Calculated properties

1. BaZrO2Cl2 in P4mm, no. 99, pressure: 4 GPa: GLLB-SC conduction-band effective mass 0.79 m_e
2. MnSnO3 in R3c: GGA-PBE formation energy per atom -1.51 eV atom⁻¹
3. CsCl-type HfPt: r2SCAN+rVV10 DOS within ~0.2 eV of E_F 0.717 states/eV per atom, average Fermi velocity 6.790 10⁵ m/s
4. Ge2Sc2Te5 in P-3m1, no. 164, ordered P-3m1 structure with 14% unlike-atom pairs: optB88-vdW (remark: doubtful: it includes the strain energy of another functional's geometry) formation energy per atom -0.73 eV atom⁻¹
5. wurtzite AlN in P63mc, -1.6% biaxial strain in the (10-10) plane: GGA-PBE lattice parameter c 4.944 angstrom, mass per unit volume 3.261 g/cc, average nearest-neighbor distance ⟨d_NN⟩ 1.889 angstrom, minimum first-shell distance around N 1.889 angstrom, maximum distance from N to its first-shell neighbors 1.899 angstrom, relative change in the (10-10) interplanar spacing 0.998 % [observed: AlN (hexagonal, P63mc): a = 3.111, c = 4.974 Å (ceramic, after sintering at 4.95 GPa and 1700 C, X-ray diffraction); unstrained AlN (P63mc): density = 3.3 g/cm³ (ceramic, 99% purity)]
6. wolframite-type GaTaO4 in P2/c, no. 13: LAK (remark: doubtful) m_h* (harmonic average over directions) 2.125 m_e
7. LuLa4Sc3Si4 in C2/m, no. 12, under uniaxial strain of -1% in the [001] direction: GGA-PBE DOS within ~0.4 eV of E_F 1.058 states/eV per atom
8. KCr7O12 in R-3, no. 148: PBE+U maximum site-projected spin moment 3.040 Bohr magnetons
9. Sn3Si3N8 in Pm, no. 6, -1.2% (010) biaxial strain: PET-OMat-S (machine-learned potential) atomic volume 13.3 Å³ per atom
10. MnCo2Pd5 in Pm, no. 6: GGA-PBE DOS within ~0.2 eV of E_F 0.954 states/eV per atom, spin polarization near the Fermi level -57.79 %, maximum site-projected spin moment 3.689 Bohr magnetons
11. Fe2Pt3PdNi2 in Pmm2, no. 25: GGA-PBE net spin moment 1.15 μB/atom
12. Ge2BiSb3Te8 in Pm, +6.75% shear strain between [100] and [010]: r²SCAN average nearest-neighbor distance ⟨d_NN⟩ 2.840 angstrom, minimum first-shell distance around Te 2.698 angstrom
13. VNbO4 in Cmmm, no. 65: MACE-MPA-0 (machine-learned potential) atomic volume 11.6 Å³ per atom
14. Ge5SiN8 in Pm, no. 6: GGA-PBE atomic volume 12.3 Å³ per atom
15. Fe2GaP in P2_1, no. 4: MACE-MPA-0 (machine-learned potential) formation energy per atom -0.28 eV atom⁻¹
16. W2MoO9 in Cmmm, no. 65, +2.25% shear deformation between [001] and [010]: GGA-PBEsol calculated VBM–CBM gap 0.23 eV